Simulation summary

formula; symmetry; case; functional; remark; surface energy [J/m²]
CuMnS2(102) slab; I-42d, no. 122; -; r2SCAN meta-GGA; -; 0.6
Mg8MoSn7Sb15Te; P1; (101) surface; r2SCAN meta-GGA; -; 0.5
AgBe2AlTe4(110) slab; I-42m, no. 121; -; r²SCAN+rVV10; -; 0.5
WCo2Zn(211) slab; Fm-3m, no. 225; -; r2SCAN meta-GGA; -; 3.0
Cu4Hf3O8(0001) slab; R-3m, no. 166; -; r2SCAN meta-GGA; -; 0.9
iron platinum (FePt); I41/amd, no. 141; (101) surface; r2SCAN meta-GGA; -; 1.9
Y4O3I4(012) slab; Pmm2, no. 25; -; r²SCAN+rVV10; may be polar; 0.5
Rb2Zn2BeSe4(112) slab; Ibam, no. 72; -; r2SCAN meta-GGA; -; 0.3
MgZn3Te4(210) slab; P-43m, no. 215; -; r²SCAN+rVV10; -; 0.6
copper tantalum nitride (CuTaN2); Pna21, no. 33; (110) surface; r2SCAN meta-GGA; -; 1.2
BaCa4Cu2N4; P4/ncc; (100) surface; r2SCAN meta-GGA; may be polar; 0.8
barium aluminum niobate (Ba2AlNbO6); Fm-3m, no. 225; (110) surface; r2SCAN meta-GGA; may be polar; 3.3
TmAl2Ge2(10-13) slab; P63/mmc, no. 194; -; r2SCAN meta-GGA; -; 0.9
BaCuGe(130) slab; C2/m, no. 12; -; r2SCAN meta-GGA; -; 0.7
Li12Al13O26(1-11) slab; P-1, no. 2; -; r2SCAN meta-GGA; -; 1.4
CoNi7Si8(11-2) slab; P-1, no. 2; no spin; r2SCAN meta-GGA; -; 2.1